Calculated properties

| formula | symmetry | system | theory | result |
|---|---|---|---|---|
| TaNbW$_2$C$_4$ | P2/m, #10 | -0.5% (100) biaxial strain | DFT-r2SCAN | longest distance from W to its first shell of neighbours 2.197 Å; strain normal to the (100) plane 0.435 % |
| PTO | Amm2, #38 | +1% (001) biaxial strain | GLLB-SC | calculated smallest direct gap 4.018 eV |
| η2-AlCu | - | +1.6% (100) biaxial strain | EAM (force field) | energy relative to the unstrained cell 4.684 meV/atom; mean in-plane stress, positive in tension 3.237 GPa |
| Al$_3$PAs$_2$ | Imm2, #44 | - | DFT-PBEsol | longest distance from Al to its first shell of neighbours 2.456 Å |